{"formula": "tetragonal (P42/nmc) Hf0.5Zr0.5O2 with Ce on 37.5% of the cation sites", "case": "stress-free, one quasi-random Ce12Hf10Zr10O64 cell", "xc": "r²SCAN+rVV10", "cell volume per cation [Å^3]": 35.84}
{"formula": "bond-breaking attack by two HF on the Si–O bond of the low-k SiOCH model cluster Si(CH3)3–OSiH3 in water", "case": "3 further explicit waters, etchant at 1 mol/L, its parts already together, direct path with no adduct", "xc": "ωB97M-V/SMD//B3LYP-D4", "remark": "this method missed its lab check", "gas-phase electronic term ΔE‡_gas of the Gibbs energy of activation at 25 °C [kJ mol⁻¹]": 57.9, "continuum solvation contribution to ΔG‡ at 25 °C [kJ mol⁻¹]": -28.5, "zero-point energy contribution to the Gibbs free energy of activation at 25 °C [kJ mol⁻¹]": 3.1, "ΔH‡_thermal (25 °C, excl. ZPE) [kJ mol⁻¹]": -1.0, "−TΔS‡ at 25 °C [kJ mol⁻¹]": 56.9}